crystal  system  theory  remark  result
amorphous Ga-Zn mixed oxide with a molar Ga-to-Zn ratio of 1:5  Zn atom (with a share of the trapped electrons; neighbours O at 2.03, 2.04 and 2.08 Å; nearest metal Ga at 2.48 Å; 2.61 Å from the defect) at interstitial H (charge -1; as a hydroxyl; nearest metals Zn at 2.4 Å, Zn at 2.5 Å, Zn at 2.5 Å, Zn at 2.6 Å and Ga at 2.8 Å)  r2SCAN ΔSCF  not checked against measurements; a learned potential made the glass; metals trap two of the electrons, and in HSE06 such forms are almost never as stable as charge +1; includes a lasting rearrangement of the glass; without the cell's charged background, about 0.2 eV higher per unit of positive charge  Zn 2p chemical shift in binding energy, referenced to the average of all Zn sites in the defect-free film 0.21 eV
β-Ga2O3  Zn_Ga-Ga_i associate, charge +2, on the Ga site with 4 O at 1.84 to 1.87 Å, atom: Zn with 4 O at 1.85 to 2.00 Å and 1 Ga at 2.45 Å, part of the defect  HSE06 ΔSCF on r2SCAN geometries  such values missed their lab check, which had only other elements  Zn 2p core-level binding energy shift relative to substitutional Zn on the Ga site in charge state -1 2.38 eV
amorphous In-Zn oxide (In:Zn = 1:2)  Zn atom (neighbours O at 1.97, 1.98 and 1.99 Å; H at 1.63 Å; nearest metal Zn at 2.85 Å; 1.63 Å from the defect) at an O vacancy holding one H (charge -1; as H on metal; the missing O was bonded to 5 Zn; nearest metals Zn at 1.8 Å, Zn at 1.9 Å, Zn at 2.1 Å, Zn at 2.2 Å and Zn at 2.3 Å)  r2SCAN ΔSCF  not checked against measurements; a learned potential made the glass; it may ionize in a larger cell; metals trap two of the electrons, and in HSE06 such forms are almost never as stable as charge +1; without the cell's charged background, about 0.2 eV higher per unit of positive charge  Zn 2p chemical shift in binding energy, referenced to the average of all Zn sites in the defect-free film 0.12 eV
amorphous In-Zn oxide (In:Zn = 1:5)  nearest metal to an H on metal at interstitial H (charge -1)  r2SCAN ΔSCF  not checked against measurements; a learned potential made the glass; without the cell's charged background, about 0.2 eV higher per unit of positive charge; some sites aren't minima in HSE06; some sites include a lasting rearrangement of the glass; most sites probably have a lower form  Zn 2p BE shift vs. the defect-free film's Zn mean (average of 22 Zn sites) 0.11 eV; lower end of the range of Zn 2p binding-energy shifts ΔEb at 22 Zn sites (zero at the Zn mean of the film without defects) -0.36 eV; highest Zn 2p core-level shift among 22 Zn sites, relative to the mean Zn 2p binding energy of the defect-free film 0.67 eV; Zn 2p XPS binding energy shift from the zinc average of the defect-free film, mean of the 19 sites coordinated to 3 O and 1 H 0.09 eV; Zn 2p XPS binding energy shift from the zinc average of the defect-free film, mean of the 3 sites coordinated to 4 O and 1 H 0.20 eV
amorphous Ga-Zn mixed oxide with a molar Ga-to-Zn ratio of 1:2  Zn atom (with a share of the trapped electrons; neighbours O at 2.01 and 2.05 Å; nearest metal Zn at 2.43 Å; 2.66 Å from the defect) at interstitial H (charge -1; as a hydroxyl; nearest metals Ga at 2.5 Å, Zn at 2.6 Å, Ga at 2.7 Å, Zn at 2.7 Å and Zn at 2.7 Å)  LAK ΔSCF on r2SCAN geometries  not checked against measurements; a learned potential made the glass; metals trap two of the electrons, and in HSE06 such forms are almost never as stable as charge +1; without the cell's charged background, about 0.2 eV higher per unit of positive charge  Zn 2p chemical shift in binding energy, referenced to the average of all Zn sites in the defect-free film -0.22 eV
amorphous phase of In-Ga-Zn-O with 2:1:2 cation stoichiometry  Zn atom (neighbours O at 1.91, 1.93 and 2.05 Å; H at 1.70 Å; nearest metal Zn at 2.52 Å; 1.7 Å from the defect) at an O vacancy holding one H (charge +1; as H on metal; the missing O was bonded to 1 In and 3 Zn; nearest metals Zn at 1.9 Å, Zn at 2.3 Å, Zn at 2.5 Å, In at 2.8 Å and Zn at 3.8 Å)  LAK ΔSCF on r2SCAN geometries  not checked against measurements; a learned potential made the glass; without the cell's charged background, about 0.2 eV higher per unit of positive charge  Zn 2p chemical shift in binding energy, referenced to the average of all Zn sites in the defect-free film 0.32 eV
amorphous phase of In-Ga-Zn-O with 2:1:3 cation stoichiometry  Zn atom (neighbours O at 1.90, 1.93, 1.98 and 2.43 Å; nearest metal Zn at 2.82 Å; 3.81 Å from the defect) at an O vacancy (charge +2; the missing O was bonded to 2 Ga and 1 Zn; nearest metals Ga at 1.4 Å, Zn at 2.2 Å, Ga at 2.5 Å, Zn at 2.7 Å and Zn at 2.8 Å)  r2SCAN ΔSCF  not checked against measurements; a learned potential made the glass; includes a lasting rearrangement of the glass; without the cell's charged background, about 0.2 eV higher per unit of positive charge  Zn 2p chemical shift in binding energy, referenced to the average of all Zn sites in the defect-free film 0.50 eV
amorphous Ga-Zn mixed oxide with a molar Ga-to-Zn ratio of 1:1  Zn atom (neighbours O at 1.95, 1.98, 2.06, 2.10 and 2.44 Å; nearest metal Zn at 2.98 Å; 3.72 Å from the defect) at interstitial H (charge +1; as a hydroxyl; nearest metals Ga at 2.4 Å, Ga at 2.5 Å, Ga at 2.6 Å, Zn at 2.9 Å and Zn at 3.1 Å)  r2SCAN ΔSCF  not checked against measurements; a learned potential made the glass; includes a lasting rearrangement of the glass; without the cell's charged background, about 0.2 eV higher per unit of positive charge  Zn 2p chemical shift in binding energy, referenced to the average of all Zn sites in the defect-free film -0.04 eV